Computed values

- scandium silver tin selenide ScAgSn2Se4 (#10), neutral Sn monovacancy (V_Sn) (site 1 of 2), 32-atom supercell, referenced to the pure elements: LDA (remark: doubtful: it includes the strain energy of another functional's geometry) E_f -0.17 eV